compound & space group & method & result \\
\hline
Na4CaTeI4 & I4/mmm & r2SCAN & theoretical density 3.83 g/cm^3; energy relative to competing phases 19 meV atom⁻¹; E$_{coh}$ per atom 2.92 eV atom⁻¹ \\
NbCo$_2$Te$_6$ & #164 & r²SCAN+rVV10 & theoretical density 7.46 g/cm^3; energy relative to competing phases 16 meV atom⁻¹; E$_{coh}$ per atom 3.83 eV atom⁻¹; density of states at the Fermi level 0.46 per eV per atom \\
Mn2CoIr & P4/mmm & r2SCAN & theoretical density 11.50 g/cm^3; energy relative to competing phases 26 meV atom⁻¹; E$_{coh}$ per atom 4.88 eV atom⁻¹; density of states at the Fermi level 0.43 per eV per atom \\
ScZn2Ge3 & P3m1 & r2SCAN & theoretical density 5.73 g/cm^3; energy relative to competing phases 52 meV atom⁻¹; E$_{coh}$ per atom 3.37 eV atom⁻¹; density of states at the Fermi level 0.17 per eV per atom \\
Ca3Ti3Cu4 & Amm2 & r2SCAN & theoretical density 4.00 g/cm^3; energy relative to competing phases 66 meV atom⁻¹; E$_{coh}$ per atom 3.63 eV atom⁻¹; density of states at the Fermi level 0.71 per eV per atom \\
Nb$_2$HfS$_2$ & #107 & MS2 & theoretical density 7.97 g/cm^3; density of states at the Fermi level 0.29 per eV per atom \\
Fe3Ge & I4/mmm & r²SCAN+rVV10 & theoretical density 8.30 g/cm^3; energy relative to competing phases 46 meV atom⁻¹; E$_{coh}$ per atom 4.75 eV atom⁻¹; density of states at the Fermi level 0.61 per eV per atom \\
Ca$_2$Si$_3$S & #166 & r2SCAN & theoretical density 2.48 g/cm^3; energy relative to competing phases 38 meV atom⁻¹; E$_{coh}$ per atom 4.52 eV atom⁻¹; density of states at the Fermi level 0.05 per eV per atom \\